Simulation summary

According to r²SCAN, HfNbRh6 [P4/mmm, no. 123] has a wavelength of the reflectance dip of 450 nm and a dip reflectivity R_dip of 57 %.